monoclinic Pt3IrSi4 (space group Pm, no. 6) (under biaxial strain of -1.2% in the (010) plane) was studied in r2SCAN meta-GGA, where its longest Ir bond length in the first coordination shell equals 2.939 Å and its ε⊥ (normal to the (010) plane) equals 1.375 %. Within GGA-PBEsol, Ir2Co3Ni (space group C2/m) (-1.2% uniaxial strain along [001]) is found to have a longest Ir bond length in the first coordination shell of 2.633 Å and an average Poisson strain of 0.311 %. monoclinic Ir2LiNaO4 (space group P2/m, no. 10) (under biaxial strain of -2.4% in the (010) plane) was studied in GGA-PBE, where its longest Ir bond length in the first coordination shell equals 2.103 Å and its ε⊥ (normal to the (010) plane) equals 1.339 %. Ir2PtNiSi4 (space group Amm2) (-2.4% biaxial strain in the (010) plane) was studied in GGA-PBEsol, where its longest Ir bond length in the first coordination shell equals 2.544 Å and its ε⊥ (normal to the (010) plane) equals 4.710 %. Within GGA-PBEsol, triclinic IrMnB2P2 (space group P1, no. 1) is found to have a longest Ir bond length in the first coordination shell of 2.186 Å. Within GGA-PBEsol, orthorhombic Co5Ir3 (space group Fmm2, no. 42) is found to have a longest Ir bond length in the first coordination shell of 2.632 Å. IrGe (space group Pnma) (-1% biaxial strain in the (001) plane) was studied in r2SCAN meta-GGA, where its longest Ir bond length in the first coordination shell equals 3.205 Å and its ε⊥ (normal to the (001) plane) equals 1.138 %. Mn2IrPd (space group C2/m) (+2% biaxial strain in the (001) plane) was studied in GGA-PBEsol, where its longest Ir bond length in the first coordination shell equals 2.816 Å and its ε⊥ (normal to the (001) plane) equals -1.532 %. Within r2SCAN meta-GGA, monoclinic Ni2PtIrSi4 (space group Pm, no. 6) (+0.5% strain applied along the [001] axis) is found to have a longest Ir bond length in the first coordination shell of 2.852 Å and an average Poisson strain of -0.151 %. orthorhombic AuIrLi (space group Imma, no. 74) (-2.4% strain applied along the [100] axis) was studied in GGA-PBEsol, where its longest Ir bond length in the first coordination shell equals 2.674 Å and its average Poisson strain equals 0.743 %. monoclinic PtIrSi2 (space group P2_1/m, no. 11) (under biaxial strain of -1% in the (010) plane) was studied in GGA-PBE, where its longest Ir bond length in the first coordination shell equals 3.014 Å and its ε⊥ (normal to the (010) plane) equals 0.934 %. Within GGA-PBE, TaIr3O8 (space group Cmmm) is found to have a longest Ir bond length in the first coordination shell of 2.082 Å. Within DFT-LDA, WIrO4 (space group Cmmm) (-2.4% uniaxial strain along [010]) is found to have a longest Ir bond length in the first coordination shell of 2.001 Å and an average Poisson strain of 0.574 %. monoclinic CuIrAs2I2 (space group P2_1/c, no. 14) (at 2 GPa) was studied in PBE+D3(BJ), where its longest Ir bond length in the first coordination shell equals 2.591 Å and its relative volume variation equals -2.709 %. monoclinic Ni7IrSi8 (space group Cm, no. 8) (under biaxial strain of +2% in the (001) plane) was studied in GGA-PBEsol, where its longest Ir bond length in the first coordination shell equals 2.762 Å and its ε⊥ (normal to the (001) plane) equals -2.008 %.